{"compound": "(11-20) rhombohedral MgVN2 surface", "space_group": "R-3m", "system": "slab thickness = 5.8 Å", "method": "DFT (r2SCAN)", "work function Φ [eV]": 3.3}
{"compound": "monoclinic Ba2GeBi2", "space_group": "C2/m", "method": "PET-OMat-S+D3(BJ) (machine-learned potential)", "V/N [Å^3/atom]": 36}
{"compound": "tetragonal Sr2Zn7In", "space_group": "P-4m2", "system": "neutral zinc vacancy (site 1 of 5), 30-atom simulation cell, with respect to the elemental phases", "method": "DFT (r2SCAN)", "E_f [eV]": 1.0}
{"compound": "(11-20) trigonal CoPd4Ni3 surface", "space_group": "P3m1", "system": "slab thickness = 3.9 Å", "method": "hybrid DFT (HSE06)", "magnetic moment per atom [Bohr magnetons per atom]": 0.8}
{"compound": "D019 WIr3", "system": "neutral iridium vacancy, 24-atom supercell, Ir-rich conditions", "method": "DFT (r2SCAN)", "E_f [eV]": 2.5}
{"compound": "rhombohedral SiSbSe3", "space_group": "R-3", "system": "ultrathin sheet, 1 ML", "method": "r2SCAN+D3(BJ)", "electron band mass [m_e]": 0.18}
{"compound": "tetragonal Ta3Mo", "space_group": "I4/mmm", "method": "PET-OMAD-S (machine-learned potential)", "E_form [eV/atom]": -0.1}
{"compound": "orthorhombic AcScO3", "space_group": "Imma", "system": "substitutional zirconium on the actinium site, 1 out of 8", "method": "OFR2", "net spin magnetic moment per cell [μ_B]": 1}